First-principles data

crystal & symmetry & method & formation energy from the elements [eV/atom] \\
\hline
CaZr₂O₂N₂ & No. 166 & rev-vdW-DF2 & -2.5 \\